Simulation summary

- gas-phase formation of SiCl(OH)3 and CH4 from SiCl(CH3)(OH)2 and H2O by protonolysis: ωB97X-D3(BJ) reacting Si-C bond length in reactant 1 1.84 Å, Mayer bond index for the Si-C bond that reacts in the first reactant 1.17, Si Hirshfeld charge (first reactant) 0.48 e, length of the reacting H–O bond in the second reactant 0.96 Å, Mayer bond order (MBO) of the reactive H–O bond in the second reactant 1.00
- transition state of the gas-phase reaction Ru(EtCp)(dmpd) + Si(NH2)4 → Ru(EtCp)(NH2) + Si(NH2)3(CH(C(CH2)(CH3))2), singlet path, step 1 of 2; second reactant: a molecular model of an amino group; surface modeled: silicon nitride; dmpd: 2,4-dimethylpentadienyl: ωB97X-D3(BJ) (remark: another of the model's groups binds in the highest saddle, which may lie too low) Si–C distance (bond formed in the reaction) 2.54 Å, Si-C MBO (bond formed on reaction) 0.33
- In(CH3)3 + Si2Cl6 → In(SiCl3)(CH3)2 + SiCl3CH3 silylation transition state in the gas phase, singlet path, step 2 of 2: ωB97X-D3(BJ) Si–C distance (bond formed in the reaction) 1.88 Å, Si-C MBO (bond formed on reaction) 1.09
- the transition state of the gas-phase reaction CoCp(CO)2 + Si(OCH3)(OSiH3)3 → Co(CH3O)(CO)2 + Si(OSiH3)3(cyclo[CHCHCHCHCH]), triplet path, step 1 of 2; second reactant: a molecular model of a methoxy group; surface modeled: silica: ωB97X-D3(BJ) Si–C distance (bond formed in the reaction) 2.30 Å, Si-C MBO (bond formed on reaction) 0.48